Simulation summary

ordered BaHf0.5Ti0.5O3 (space group P4mm, #99)
functional: r²SCAN
static relative permittivity: 45.4
observed: BaHf0.5Ti0.5O3 (alloy, amorphous): static permittivity = 18 (film, at 100 kHz, as deposited at 400 C, approximate, capacitance-voltage)

strontium perrhenate (SrRe2O8) (space group P-3, #147)
functional: r²SCAN
static relative permittivity: 4.8

CsClF4 (space group I4/mcm, #140)
functional: HSE
static relative permittivity: 7.8

Cs2Sr2W3O12 (space group C2, #5)
functional: r²SCAN
static relative permittivity: 6.7

Be(N3)Br (space group C2/c, #15)
functional: r²SCAN+rVV10
static relative permittivity: 4.7

KV3O6(SeO3)(TeO3) (space group P63, #173)
functional: r²SCAN
static relative permittivity: 13.7

zinc telluride (ZnTe)
functional: r²SCAN+rVV10
static relative permittivity: 10.3
observed: static permittivity = 10.4 (cubic, 300 K)

Cs6HgSe4 (space group P63mc)
functional: r²SCAN+rVV10
static relative permittivity: 8.2